{"formula": "In2Rh", "sg": "I4/mcm", "xc": "r2SCAN", "lattice constant a [Å]": 6.413, "lattice constant c [Å]": 5.904, "density [g/cm³]": 9.098, "mean distance to the nearest neighbour [Å]": 2.753}
{"formula": "Sr2CdO2I2", "sg": "C2/m", "case": "on the lattice of Sr2ZnO2I2", "xc": "RS-DDH", "calculated band gap [eV]": 4.75}
{"formula": "F5InMg", "sg": "Immm", "xc": "PBEsol", "calculated band gap [eV]": 3.82}
{"formula": "CdPb3Se2Te2", "sg": "R-3m", "case": "biaxially strained by +1.5% in the (11-20) plane", "xc": "r2SCAN", "calculated band gap [eV]": 0.78}
{"formula": "CaCl6RbSb", "sg": "P312", "xc": "HSE06", "elastic constant C33 [GPa]": 11.34, "elastic constant C44 [GPa]": 5.59, "Poisson's ratio (Hill average)": 0.327, "longitudinal speed of sound in a polycrystal [km/s]": 2.815, "transverse speed of sound in a polycrystal [km/s]": 1.427, "elastic Debye temperature [K]": 146.0}
{"formula": "O5Pd2Y2", "sg": "P42/m", "xc": "r2SCAN", "hole mass (harmonic mean over directions) [m_e]": 2.885, "shear modulus (Hill average) [GPa]": 49.91, "Young's modulus (Hill average) [GPa]": 135.4, "elastic constant C11 [GPa]": 230.0, "elastic constant C12 [GPa]": 108.9}
{"formula": "As2In3Sb", "sg": "Immm", "xc": "rev-vdW-DF2", "density of states within about 0.2 eV of the Fermi level [states/eV per atom]": 0.557}
{"formula": "2H-Si0.5Ge0.5", "xc": "r2SCAN", "shear modulus (Hill average) [GPa]": 63.87, "Young's modulus (Hill average) [GPa]": 152.8, "elastic constant C11 [GPa]": 178.9, "elastic constant C12 [GPa]": 42.80, "elastic constant C13 [GPa]": 25.97}